We ran r2SCAN on Cd2HgSTe2 [Imm2] and found that its longest Te bond length in the first coordination shell is 2.822 Å.
We ran PBE on Cd₄SSeTe₂ [Pm, monoclinic] (uniaxially strained by +1% along [010]) and found that its longest Te bond length in the first coordination shell is 2.860 Å and its ⟨ε⊥⟩ is -0.332 %.
We ran PBE on Pb6S3SeTe2 [C2/m] (-0.8% uniaxial strain along [100]) and found that its longest Te bond length in the first coordination shell is 3.246 Å and its ⟨ε⊥⟩ is 0.266 %.
When CdZn₃STe₃ [Pm, monoclinic] (+1% equibiaxial strain in (001)) is calculated with PBE, the longest Te bond length in the first coordination shell is 2.867 Å and the strain perpendicular to the (001) plane is -0.899 %.
When NbPtTe₄ [P2/m, monoclinic] (3 GPa) is calculated with r2SCAN+D3(BJ), the longest Te bond length in the first coordination shell is 2.781 Å and the (V − V0)/V0 is -6.301 %.
When Cd₆Hg₂MgZnTe₁₀ [Pm, monoclinic] (+1% equibiaxial strain in (001)) is calculated with PBE, the longest Te bond length in the first coordination shell is 2.896 Å and the strain perpendicular to the (001) plane is -0.751 %.
We ran PBE+D3(BJ) on P₂Te₃ [Pnma, orthorhombic] (-2% equibiaxial strain in (100)) and found that its longest Te bond length in the first coordination shell is 3.011 Å and its strain perpendicular to the (100) plane is 1.526 %.
We ran PBE+D3(BJ) on WMoTe4 [Cm] (at 1 GPa) and found that its longest Te bond length in the first coordination shell is 2.720 Å and its (V − V0)/V0 is -2.034 %.
When Pb₅Se₂Te₃ [C2/m, monoclinic] (+0.5% equibiaxial strain in (001)) is calculated with PBEsol, the longest Te bond length in the first coordination shell is 3.262 Å and the strain perpendicular to the (001) plane is -0.303 %.
When TeF₄ [P2₁2₁2₁, orthorhombic] is calculated with PBE+D3(BJ), the longest Te bond length in the first coordination shell is 2.212 Å.
We ran PBE on Te₂SO₉ [Cmmm, orthorhombic] and found that its longest Te bond length in the first coordination shell is 1.998 Å.
When CdIn₂Se₂Te₂ [C2, monoclinic] (uniaxially strained by +1.5% along [100]) is calculated with PBE, the longest Te bond length in the first coordination shell is 2.858 Å and the ⟨ε⊥⟩ is -0.381 %.
When Mo₄Se₃Te₅ [Pm, monoclinic] (uniaxially strained by +1% along [010]) is calculated with rVV10, the longest Te bond length in the first coordination shell is 2.839 Å and the ⟨ε⊥⟩ is -0.401 %.
We ran PBE+D3(BJ) on Mo₂S₃Te [Imm2, orthorhombic] (6 GPa) and found that its longest Te bond length in the first coordination shell is 2.678 Å and its (V − V0)/V0 is -8.570 %.
When In2Te3 [Imm2] (+2% uniaxial strain along [001]) is calculated with PBE, the longest Te bond length in the first coordination shell is 2.896 Å and the ⟨ε⊥⟩ is -0.418 %.
When Sn₂SeTe [Amm2, orthorhombic] (+3% equibiaxial strain in (001)) is calculated with rev-vdW-DF2, the longest Te bond length in the first coordination shell is 3.220 Å and the strain perpendicular to the (001) plane is -0.538 %.